{"formula": "trigonal Cd2SeTe", "sg": "P3m1", "case": "-0.8% biaxial strain in the (0001) plane", "xc": "PBEsol", "lowest zone-center optical phonon frequency (negative if imaginary) [1/cm]": 28.46}
{"formula": "trigonal Ga3InTe4", "sg": "P3m1", "xc": "PBE+D3", "atomic volume [Å³/atom]": 32.2}
{"formula": "orthorhombic Li4C2PN3", "sg": "Amm2", "case": "+1.2% uniaxial strain along [001]", "xc": "PBEsol", "length of lattice vector a [angstrom]": 5.660, "lattice parameter b [angstrom]": 5.600, "c-axis length [angstrom]": 9.075, "volumetric mass density [g/cm3]": 1.441, "nearest-neighbor distance averaged over all atoms [angstrom]": 1.609, "shortest center-to-vertex distance in the C coordination polyhedron [angstrom]": 1.218}
{"formula": "CrCl3", "case": "2D form", "xc": "HSE03", "computed band gap Eg [eV]": 3.82}
{"formula": "hexagonal AlIn2ScO6", "sg": "P-6m2", "xc": "LDA", "ΔHf [eV per atom]": -2.67}
{"formula": "monoclinic SnCuInAg", "sg": "Pm", "xc": "PET-OMAD-S (machine-learned potential)", "remark": "without LO-TO splitting", "highest optical phonon frequency at Γ [1/cm]": 197}
{"formula": "orthorhombic PtCoFe2", "sg": "Cmmm", "case": "on the lattice of Fe2CoNi", "xc": "TPSS", "net spin moment [μ_B/atom]": 1.66}
{"formula": "hexagonal ZnSiN2", "sg": "P-6m2", "xc": "LDA", "atomic volume [Å³/atom]": 11.1}
{"formula": "tetragonal SnHf2O6", "sg": "I4/mmm", "xc": "SevenNet-0 (machine-learned potential)", "ΔHf [eV per atom]": -2.80}
{"formula": "monoclinic GeSiO4", "sg": "C2", "case": "-0.75% biaxial strain in the (001) plane", "xc": "PBEsol", "atomic volume [Å³/atom]": 15.6}
{"formula": "triclinic NbTaLi8K2O10", "sg": "P1", "case": "-0.8% biaxial strain in the (010) plane", "xc": "r2SCAN", "remark": "doubtful", "conduction-band effective mass [m0]": 6.51}
{"formula": "monoclinic SnGeSi4N8", "sg": "Pm", "case": "+1.2% uniaxial strain along [100]", "xc": "PBE", "remark": "doubtful", "harmonic mean of the directional hole effective masses [m0]": 1.429}